| Formula | System | Method | Remark | E_C − E_F at the interface that the polarisation points away from [eV] | Electron barrier height for polarization directed toward the interface [eV] | Hole barrier Φ_h at the interface with negative bound polarization charge [eV] | Hole Schottky barrier height with polarization pointing toward the interface [eV] |
|---|---|---|---|---|---|---|---|
| short-circuited metal-insulator-metal stack (metal: Mo(110), insulator: wurtzite Al0.67Sc0.33N(0001)) | 8 cation planes thick, ordered alloy with zigzag chains of the rarer cation, bcc Mo strained to fit the film, abrupt single-domain model, with 1/3 N removed and 1/3 O added for each outermost cation at its top interface, polarized toward the top interface | PBEsol with a finer k-mesh on r2SCAN+rVV10 geometries | the same calculation in HSE06 missed its lab check | 0.79 | 0.63 | 2.01 | 2.16 |
| short-circuited Al(001)/BaTiO3(001)/Al(001) capacitor with a tetragonal P4mm film | 16 cation planes thick, ending in TiO2 below and BaO above, fcc Al strained to fit the film, started as one domain, polarized toward the top interface, polarity named as it started | HSE06 band edges on the r2SCAN+rVV10 line-up | this method missed its lab check; the film split into two opposed domains, so its polarization and field are only means; an electrode reconstructed; carriers spilled into the film in r2SCAN+rVV10, so barriers and fields reflect a pinned band edge, not the interface; rough, as the potential in the film isn't linear | 0.19 | -0.19 | 3.06 | 3.44 |